Simulation summary

| formula | symmetry | method | result |
|---|---|---|---|
| LiTlN2O6 | C2/c | DFT (r2SCAN) | electron effective mass along [010] 3.0 m_0; electron effective mass m* parallel to the reciprocal axis a* 3.4 m_0; electron effective mass along c 10 m_0 |
| Mn2CaK3Br9 | P-3m1 | r2SCAN+U+rVV10 | mn* parallel to the (001) plane 1.2 m_0; electron effective mass along c 1.7 m_0 |
| C15H15Br2NO4 | P-1 | r2SCAN+rVV10 | electron effective mass m* along a direction tilted 19° from the reciprocal axis b* 9.4 m_0; electron mass 16° off the a-axis 23 m_0 |
| FrAt2 | C2/m | r2SCAN+rVV10 | effective electron mass m*e (∥ [101]) 0.077 m_0; electron effective mass along [010] 10 m_0; me* at 2° from [10−1] 13 m_0 |
| AgLaCaSe3 | P2_1/m | r2SCAN+rVV10 | electron effective mass along [010] 0.37 m_0; electron mass 2° off the a-axis 0.38 m_0; effective mass of electrons at an angle of 2° to the normal of the ab plane 3.0 m_0 |
| K2Al2O9P2 | P-1 | DFT (r2SCAN) | electron effective mass at 7° from the b axis 0.50 m_0; conduction-band effective mass normal to that direction 0.53 m_0 |
| C14H12BClN2O2 | C2/m | r2SCAN+rVV10 | electron effective mass along [010] 10 m_0 |
| FeBaBr4 | I4_122 | r2SCAN+U+rVV10 | mn* parallel to the (001) plane 32 m_0 |
| Re2RuBa4O12 | R-3m | DFT (r2SCAN) | mn* parallel to the (001) plane 1.8 m_0; electron effective mass along c 2.4 m_0 |
| USr2Tl3Te6 | C2/m | r2SCAN+rVV10 | electron mass 4° off the a-axis 2.9 m_0; electron effective mass along [010] 3.8 m_0; effective mass of electrons at an angle of 4° to the normal of the ab plane 23 m_0 |
| CdPbSrO4 | P2/m | DFT (r2SCAN) | electron mass in a direction 20° away from the perpendicular to the b–c plane 0.31 m_0; conduction-band effective mass normal to that direction 0.28 m_0 |
| CrGaCsF6 | Imma | r2SCAN+U | electron effective mass along [010] 0.76 m_0; electron effective mass along c 0.88 m_0; electron effective mass along a 1.3 m_0 |
| C18H15Cl3O2 | P-1 | r2SCAN+rVV10 | electron effective mass at 13° from the b axis 2.4 m_0; me* at 23° from [011] 7.2 m_0 |
| GaSiAsTe | P3m1 | r2SCAN+rVV10 | mn* parallel to the (001) plane 0.22 m_0; electron effective mass along c 0.37 m_0 |
| C20H18N4O4 | P-1 | r2SCAN+rVV10 | me* at 24° from [110] 0.75 m_0; me* at 10° from [1−10] 2.6 m_0; effective mass of electrons at an angle of 3° to the normal of the ab plane 23 m_0 |
| Sr2CN2Cl2 | C2/m | DFT (r2SCAN) | electron effective mass along [010] 0.43 m_0; electron mass in a direction 21° away from the perpendicular to the b–c plane 0.50 m_0; electron effective mass at 21° from the c axis 0.63 m_0 |